Calculations on TaCu2 in Fmmm with DFT-r2SCAN yield a crystal density of 12.46 g/cc, an average nearest-neighbour interatomic distance of 2.565 angstrom, a unit-cell edge length a of 3.928 angstrom, a unit cell dimension b of 3.936 angstrom, a c of 10.62 angstrom and a mean Ta-site bond distance (CN = 12) of 2.748 angstrom.